First-principles data

| Formula | Symmetry | Functional | Remark | Result |
|---|---|---|---|---|
| tetragonal Sr2Mg2SiGe | #99 | PET-MAD-S 1.6 (machine-learned potential) | - | elastic stiffness constant C44 35.14 GPa; Poisson's ratio (Voigt–Reuss–Hill average) 0.191; v_L (polycrystal) 5.072 km s⁻¹; aggregate shear-wave velocity V_S 3.134 km s⁻¹; Debye temperature Θ_D from the average sound velocity 348.1 K |
| CoGaGe | F-43m | HSE06 | - | elastic stiffness constant C44 48.76 GPa; Poisson's ratio (Voigt–Reuss–Hill average) 0.357; v_L (polycrystal) 5.135 km s⁻¹; aggregate shear-wave velocity V_S 2.420 km s⁻¹; Debye temperature Θ_D from the average sound velocity 333.0 K |
| cubic AuZnGe | #216 | AM05 | - | elastic stiffness constant C44 23.46 GPa; Poisson's ratio (Voigt–Reuss–Hill average) 0.426; v_L (polycrystal) 3.444 km s⁻¹; aggregate shear-wave velocity V_S 1.238 km s⁻¹; Debye temperature Θ_D from the average sound velocity 158.4 K |
| rhombohedral YNiCuZn | #160 | PET-OMat-S (machine-learned potential) | - | elastic stiffness constant C44 25.79 GPa; Poisson's ratio (Voigt–Reuss–Hill average) 0.322; v_L (polycrystal) 4.278 km s⁻¹; aggregate shear-wave velocity V_S 2.190 km s⁻¹; Debye temperature Θ_D from the average sound velocity 283.6 K |
| hexagonal KBrF2 | #194 | LDA | - | elastic stiffness constant C44 -3.72 GPa |
| rhombohedral Li2Ni3Si | #166 | PET-OMat-S (machine-learned potential) | - | elastic stiffness constant C44 57.24 GPa; Poisson's ratio (Voigt–Reuss–Hill average) 0.277; v_L (polycrystal) 6.261 km s⁻¹; aggregate shear-wave velocity V_S 3.476 km s⁻¹; Debye temperature Θ_D from the average sound velocity 498.6 K |
| stannite copper zinc silicon sulfide | #121 | PET-OMAD-S (machine-learned potential) | - | elastic stiffness constant C44 50.34 GPa; Poisson's ratio (Voigt–Reuss–Hill average) 0.323; v_L (polycrystal) 5.733 km s⁻¹; aggregate shear-wave velocity V_S 2.933 km s⁻¹; Debye temperature Θ_D from the average sound velocity 376.4 K |
| trigonal BaY3Al8 | #156 | PET-OMat-S (machine-learned potential) | - | elastic stiffness constant C44 50.12 GPa; Poisson's ratio (Voigt–Reuss–Hill average) 0.199; v_L (polycrystal) 5.743 km s⁻¹; aggregate shear-wave velocity V_S 3.519 km s⁻¹; Debye temperature Θ_D from the average sound velocity 414.8 K |
| CoPt7 | Fm-3m | HSE06 | doubtful | elastic stiffness constant C44 126.6 GPa; Poisson's ratio (Voigt–Reuss–Hill average) 0.327; v_L (polycrystal) 4.430 km s⁻¹; aggregate shear-wave velocity V_S 2.248 km s⁻¹; Debye temperature Θ_D from the average sound velocity 304.6 K |
| tetragonal SrTaO3 | #127 | MACE-MPA-0 (machine-learned potential) | - | elastic stiffness constant C44 48.48 GPa; Poisson's ratio (Voigt–Reuss–Hill average) 0.325; v_L (polycrystal) 5.749 km s⁻¹; aggregate shear-wave velocity V_S 2.927 km s⁻¹; Debye temperature Θ_D from the average sound velocity 411.5 K |
| MoAl3Cu2 | P4/mmm | PET-MAD-S 1.6 (machine-learned potential) | - | elastic stiffness constant C44 86.47 GPa; Poisson's ratio (Voigt–Reuss–Hill average) 0.325; v_L (polycrystal) 5.859 km s⁻¹; aggregate shear-wave velocity V_S 2.983 km s⁻¹; Debye temperature Θ_D from the average sound velocity 416.3 K |
| tetragonal MnRh2Al3 | #123 | MACE-MPA-0 (machine-learned potential) | - | elastic stiffness constant C44 117.1 GPa; Poisson's ratio (Voigt–Reuss–Hill average) 0.232; v_L (polycrystal) 6.006 km s⁻¹; aggregate shear-wave velocity V_S 3.546 km s⁻¹; Debye temperature Θ_D from the average sound velocity 493.8 K |
| trigonal BaRhAsO6 | #149 | SevenNet-0+D3(BJ) (machine-learned potential) | - | elastic stiffness constant C44 34.18 GPa; Poisson's ratio (Voigt–Reuss–Hill average) 0.342; v_L (polycrystal) 5.112 km s⁻¹; aggregate shear-wave velocity V_S 2.504 km s⁻¹; Debye temperature Θ_D from the average sound velocity 342.6 K |
| tetragonal ZrAgGa2 | #123 | MACE-MPA-0 (machine-learned potential) | - | elastic stiffness constant C44 60.94 GPa; Poisson's ratio (Voigt–Reuss–Hill average) 0.282; v_L (polycrystal) 4.611 km s⁻¹; aggregate shear-wave velocity V_S 2.541 km s⁻¹; Debye temperature Θ_D from the average sound velocity 321.7 K |
| hexagonal KBaSb | #194 | LDA | - | elastic stiffness constant C44 17.70 GPa; Poisson's ratio (Voigt–Reuss–Hill average) 0.260; v_L (polycrystal) 3.276 km s⁻¹; aggregate shear-wave velocity V_S 1.865 km s⁻¹; Debye temperature Θ_D from the average sound velocity 186.9 K |
| tetragonal CuZr2As3 | #115 | PET-OMat-S (machine-learned potential) | - | elastic stiffness constant C44 17.81 GPa; Poisson's ratio (Voigt–Reuss–Hill average) 0.367; v_L (polycrystal) 4.597 km s⁻¹; aggregate shear-wave velocity V_S 2.107 km s⁻¹; Debye temperature Θ_D from the average sound velocity 266.4 K |
| Al6P2As3Sb | P-4m2 | PET-OMAD-S+D3(BJ) (machine-learned potential) | - | elastic stiffness constant C44 47.36 GPa; Poisson's ratio (Voigt–Reuss–Hill average) 0.296; H_V (empirical estimate) 5.259 GPa; v_L (polycrystal) 5.827 km s⁻¹; aggregate shear-wave velocity V_S 3.138 km s⁻¹; Debye temperature Θ_D from the average sound velocity 370.5 K |
| cubic PtGaGe | #216 | PBEsol | - | elastic stiffness constant C44 29.55 GPa; Poisson's ratio (Voigt–Reuss–Hill average) 0.410; v_L (polycrystal) 3.942 km s⁻¹; aggregate shear-wave velocity V_S 1.540 km s⁻¹; Debye temperature Θ_D from the average sound velocity 199.8 K |
| TiPd2O6 | P-31m | MACE-MPA-0 (machine-learned potential) | - | elastic stiffness constant C44 109.0 GPa; Poisson's ratio (Voigt–Reuss–Hill average) 0.310; v_L (polycrystal) 7.029 km s⁻¹; aggregate shear-wave velocity V_S 3.685 km s⁻¹; Debye temperature Θ_D from the average sound velocity 555.7 K |
| rhombohedral Sc2Al3Ge | #166 | MACE-MPA-0 (machine-learned potential) | - | elastic stiffness constant C44 62.61 GPa; Poisson's ratio (Voigt–Reuss–Hill average) 0.244; v_L (polycrystal) 6.821 km s⁻¹; aggregate shear-wave velocity V_S 3.967 km s⁻¹; Debye temperature Θ_D from the average sound velocity 499.5 K |
| tetragonal NaAgMgSnS4 | #82 | MACE-MPA-0 (machine-learned potential) | - | elastic stiffness constant C44 15.62 GPa; Poisson's ratio (Voigt–Reuss–Hill average) 0.358 |
| rhombohedral Cs2B2ZrO6 | #166 | MACE-MPA-0 (machine-learned potential) | - | elastic stiffness constant C44 8.64 GPa; Poisson's ratio (Voigt–Reuss–Hill average) 0.232; v_L (polycrystal) 4.059 km s⁻¹; aggregate shear-wave velocity V_S 2.399 km s⁻¹; Debye temperature Θ_D from the average sound velocity 303.0 K |
| hexagonal Nb2PtAl3 | #194 | PET-OMat-S (machine-learned potential) | - | elastic stiffness constant C44 93.90 GPa; Poisson's ratio (Voigt–Reuss–Hill average) 0.242; v_L (polycrystal) 5.982 km s⁻¹; aggregate shear-wave velocity V_S 3.489 km s⁻¹; Debye temperature Θ_D from the average sound velocity 458.6 K |
| tetragonal Ti5VAu2 | #115 | PET-OMat-S (machine-learned potential) | - | elastic stiffness constant C44 63.69 GPa; Poisson's ratio (Voigt–Reuss–Hill average) 0.280; v_L (polycrystal) 5.219 km s⁻¹; aggregate shear-wave velocity V_S 2.885 km s⁻¹; Debye temperature Θ_D from the average sound velocity 377.5 K |